[r2SCAN+rVV10] SrTeSe3 (Pnma): electron band mass = 0.23 m_0
[r2SCAN] Na4MgTeO6 (C2): electron band mass = 0.46 m_0